When the reaction Al(CH3)3* → Al(CH3)2* + CH3* on Rh(211) precovered with 7.5 CH3 per nm² (1.07 nm² cell) is calculated with harmonic transition-state theory on rev-vdW-DF2 (remark: this method missed its lab check on clean surfaces' barriers; an adsorbed state may be short-lived; it may split as it lands; the layer rearranges into a higher form than its reference, and a lower one may exist; may be too fast, as any rise to the separated fragments isn't counted), the log10 of the forward rate constant in s⁻¹ (200 °C) is -1.0, the log10 of the forward rate constant in s⁻¹ (300 °C) is 0.8 and the log10 of the forward rate constant in s⁻¹ (400 °C) is 2.1.

We ran harmonic transition-state theory on rev-vdW-DF2 on the step 1,3-cyclohexadiene* → cyclo[CH2CHCHCHCHCH]* + H* on Mo(110) bearing a precoverage of 3.6 N(CH3)2 per nm² (1.12 nm² cell, chd: 1,3-cyclohexadiene) (remark: this method missed its lab check on clean surfaces' barriers; the layer rearranges into a higher form than its reference, and a lower one may exist; may be too fast, as any rise to the separated fragments isn't counted) and found that its log10 of the forward rate constant in s⁻¹ (200 °C) is 11.8, its log10 of the forward rate constant in s⁻¹ (300 °C) is 12.0 and its log10 of the forward rate constant in s⁻¹ (400 °C) is 12.2.

When the elementary step CF3C(O)2CHC(CF3)O* + O* → CF3C(O)2CC(CF3)O* + OH* on Ir(100) is calculated with harmonic transition-state theory on optB88-vdW//rev-vdW-DF2 (remark: the same calculation in rev-vdW-DF2 missed its lab check on barriers), the log10 of the forward rate constant in s⁻¹ (200 °C, per site at unit coverages) is 2.9, the log10 of the forward rate constant in s⁻¹ (300 °C, per site at unit coverages) is 4.7, the log10 of the forward rate constant in s⁻¹ (400 °C, per site at unit coverages) is 6.0 and the log10 of the backward rate constant in s⁻¹ (300 °C, per site at unit coverages) is 3.2.

When CH3CH(CH3)OH* → CH3CH(CH2)OH* + H* on Ru(0001) precovered with 2.9 CH2CHCH2/nm² (1.02 nm² cell) is calculated with harmonic transition-state theory on r²SCAN+rVV10//rev-vdW-DF2 (remark: the same calculation in rev-vdW-DF2 missed its lab check on clean surfaces' barriers; may be too fast, as any rise to the separated fragments isn't counted), the log10 of the forward rate constant in s⁻¹ (200 °C) is 5.5, the log10 of the forward rate constant in s⁻¹ (300 °C) is 6.6 and the log10 of the forward rate constant in s⁻¹ (400 °C) is 7.5.